MgRu2Ge2 (space group I4/mmm), (100) surface plane, 4.2 Å film / DFT (PBEsol) / surface energy 1.73 J/m2
VMn2Zn (space group P4/mmm), (110) surface plane, 8.2 Å film / r2SCAN meta-GGA (remark: doubtful) / surface energy 1.77 J/m2
Ag8Ge (space group I4/mmm), (100) surface, 8.6 Å film / HSE06 hybrid DFT (remark: doubtful: it includes the strain energy of another functional's geometry) / surface energy 0.88 J/m2
VPdAu (space group I4mm), (110) surface, 3.9 Å film / HSEsol (remark: doubtful: it includes the strain energy of another functional's geometry) / surface energy 1.48 J/m2
CaFeIrP2 (space group I-4m2), (100) surface plane, 5.8 Å film / DFT (PBEsol) (remark: doubtful: the cells may differ in a second way, such as a distortion that only some of them made, so their differences needn't come from the stated change) / surface energy 1.69 J/m2
KBr3 (space group P-1), (110) surface plane, 10.9 Å film / optB86b-vdW (remark: doubtful: it includes the strain energy of another functional's geometry) / surface energy 0.18 J/m2
Mn2HfWO8 (space group Cmmm), (010) surface plane, 10.5 Å film / HSEsol (remark: not the ground state; doubtful: it includes the strain energy of another functional's geometry) / surface energy 0.30 J/m2
NiAl6 (space group R-3), (10-11) surface, 13.8 Å film / HSE06 hybrid DFT (remark: doubtful: it includes the strain energy of another functional's geometry) / surface energy 1.04 J/m2
MgScPd4Sn2 (space group R-3m), (11-20) surface plane, 11.4 Å film / HSE06 hybrid DFT (remark: doubtful: it includes the strain energy of another functional's geometry) / surface energy 1.10 J/m2
SrCa2Al (space group P4mm), (110) surface plane, 10.9 Å film / rMS-RPBEl (remark: doubtful: it includes the strain energy of another functional's geometry) / surface energy 0.46 J/m2
Sn3O4 (space group Pbam), (100) surface plane, 7.3 Å film / DFT (PBEsol) / surface energy 0.25 J/m2
CsUAuSe3 (space group Cmcm), (110) surface plane, 8.0 Å film / r²SCAN+SOC (remark: doubtful: it includes the strain energy of another functional's geometry) / surface energy 0.43 J/m2
PbVO3Cl (space group Pnma), (001) surface plane, 7.1 Å film / DFT (PBEsol) / surface energy 0.21 J/m2
ScTi2N3 (space group Immm), (010) surface plane, 4.3 Å film / DFT-LDA (remark: doubtful: it includes the strain energy of another functional's geometry) / surface energy 1.80 J/m2
AuAg (space group P-6m2), (11-20) surface, 5.7 Å film / WC (remark: doubtful: it includes the strain energy of another functional's geometry) / surface energy 1.32 J/m2
Fr2RbSb (space group P63/mmc), (0001) surface plane, 12.0 Å film / DFT (PBEsol) / surface energy 0.12 J/m2
double perovskite La2NiTiO6, (010) surface plane, 11.1 Å film / MACE-MPA-0+D3(BJ) (machine-learned potential) / surface energy 1.38 J/m2
CaSn2Bi2 (space group R-3m), (10-11) surface plane, 7.7 Å film / PET-OMat-S (machine-learned potential) / surface energy 0.55 J/m2
Ca5Ag (space group C2/m), (010) surface plane, 7.7 Å film / r2SCAN meta-GGA / surface energy 0.60 J/m2
HgGeSe (space group P21/m), (010) surface plane, 4.0 Å film / HSE06 hybrid DFT (remark: doubtful: it includes the strain energy of another functional's geometry) / surface energy 0.06 J/m2
Fe5Co2 (space group R-3m), (10-11) surface plane, 10.1 Å film / r2SCAN meta-GGA (remark: doubtful: it includes the strain energy of another functional's geometry) / surface energy 3.04 J/m2
Pd5Ag4 (space group I4/mmm), (100) surface plane, 4.2 Å film / DFT (PBEsol) / surface energy 1.74 J/m2
Ag2Cu3F8 (space group C2/m), (110) surface plane, 10.2 Å film / r2SCAN meta-GGA / surface energy 0.28 J/m2
Cs2RbScF6 (space group Fm-3m), (110) surface plane, 13.2 Å film / DFT (PBEsol) / surface energy 0.25 J/m2
MgSn2 (space group C2/m), (001) surface plane, 8.6 Å film / BLYP (remark: doubtful: it includes the strain energy of another functional's geometry) / surface energy 0.08 J/m2
KNaZnO2 (space group C2/c), (001) surface plane, 8.9 Å film / PET-OMat-S (machine-learned potential) / surface energy 0.40 J/m2
YScPd (space group P-62m), (10-10) surface plane, 12.2 Å film / HSE06 hybrid DFT (remark: doubtful: it includes the strain energy of another functional's geometry) / surface energy 1.25 J/m2
CoPdNi5 (space group R3m), (11-20) surface plane, 5.0 Å film / DFT (PBEsol) / surface energy 2.44 J/m2
MgMnAu2 (space group Fm-3m), (110) surface plane, 9.0 Å film / PET-OMat-S (machine-learned potential) / surface energy 0.89 J/m2
Mg4Cu2Zn (space group R-3m), (0001) surface plane, 21.1 Å film / r²SCAN+D3(BJ)-ATM / surface energy 1.04 J/m2
NaIn2I3 (space group Immm), (001) surface plane, 14.3 Å film / TM (remark: doubtful: it includes the strain energy of another functional's geometry) / surface energy 0.15 J/m2
Yb3AuIn3Ge2 (space group P-62m), (10-10) surface plane, 6.3 Å film / r2SCAN meta-GGA / surface energy 0.99 J/m2